When NH₃* → NH₂* + H* on Rh(111) already carrying 6.0 × 10¹⁴ N adatoms/cm² (1.01 nm² cell) is calculated with r2SCAN+rVV10//rev-vdW-DF2 (remark: the same calculation in rev-vdW-DF2 missed its lab check on clean surfaces' barriers; the layer rearranges into a lower form than its reference; the layer has a lower arrangement that the search missed; the slab's lower magnetic state isn't used), the reverse activation barrier from the separately adsorbed products is 1.16 eV. When the reaction IrF2* + H* → IrF* + HF* on Ir(211) precovered with 3.7 N per nm² (1.09 nm² cell) is calculated with optB88-vdW//rev-vdW-DF2 (remark: the same calculation in rev-vdW-DF2 missed its lab check on clean surfaces' barriers), the reverse activation barrier from the separately adsorbed products is 0.57 eV and the energy of the transition state less that on the clean surface, both relative to the gas is 0.21 eV. We ran r2SCAN+rVV10//rev-vdW-DF2 on decomposition of chemisorbed SiO into oxygen and silicon adatoms on Mo(110) pre-covered with 16.9 silicon atoms per nm² (1.12 nm² cell) (remark: the same calculation in rev-vdW-DF2 missed its lab check on clean surfaces' barriers; the surface itself rearranges; the layer rearranges into a higher form than its reference, and a lower one may exist; the barrier may be too high, as the path starts above the reactants' lowest state) and found that its reverse activation barrier from the separately adsorbed products is 0.83 eV. When SiH₂I₂* → SiH₂I* + I* on O-precovered, Si-terminated tetragonal MoSi₂(112) (12.1 O/nm²) (1.24 nm² cell) is calculated with RPBE//rev-vdW-DF2 (remark: the surface itself rearranges; the layer has a lower arrangement that the search missed; the barrier may be too high, as the path starts above the reactants' lowest state; the layer rearranges into a higher form than its reference, and a lower one may exist; may include a further rebuilding of the surface), the reverse activation barrier from the separately adsorbed products is 3.60 eV. When the reaction SiH4* + Cl* → SiH3* + HCl* on Co/Si-terminated CoSi(100) precovered with 8.5 Cl per nm² (1.17 nm² cell) is calculated with r2SCAN+rVV10//rev-vdW-DF2 (remark: the same calculation in rev-vdW-DF2 missed its lab check on clean surfaces' barriers; the surface itself rearranges; the barrier may be too high, as the path starts above the reactants' lowest state; the layer rearranges into a higher form than its reference, and a lower one may exist; the slab's lower magnetic state isn't used), the reverse activation barrier from the separately adsorbed products is 2.26 eV. We ran RPBE//rev-vdW-DF2 on the reaction H2* → 2 H* on Ru(0001) precovered with 11.8 O per nm² (1.02 nm² cell) and found that its reverse activation barrier from the separately adsorbed products is 0.45 eV and its energy of the transition state relative to the gas-phase reactant is 0.50 eV. When the reaction HCl* → Cl* + H* on Al-terminated θ-CuAl2(001) precovered with 5.5 Cl per nm² (1.46 nm² cell) is calculated with optB88-vdW//rev-vdW-DF2 (remark: the same calculation in rev-vdW-DF2 missed its lab check on clean surfaces' barriers), the reverse activation barrier from the separately adsorbed products is 1.23 eV. When the reaction CH3C(CH2)CH3* → CH3C(CH2)CH2* + H* on Al-terminated RuAl(100) precovered with 1.9 tmm per nm² (1.07 nm² cell, tmm: trimethylenemethane) is calculated with RPBE//rev-vdW-DF2, the reverse activation barrier from the separately adsorbed products is 1.39 eV and the energy of the transition state less that on the clean surface, both relative to the gas is 0.36 eV.